Simulation summary

Crystal  Space group  System  Functional  Remark  PL band width W(0 K) for hole capture by the +1 state [eV]
monoclinic HfO₂  P2₁/c, no. 14  Cᵢ center, total magnetic moment 0 μB for q = +2 and 1 μB for q = +1  HSE  the host also self-traps holes; such values missed their lab check  0.67